Computed values

Task: estimate the hybrid DFT (HSE06) result for WO3 in P-42_1m, #113 (-2.4% [001] uniaxial strain) (remark: doubtful).
Answer: hole mass (harmonic mean over directions) 1.603 m_e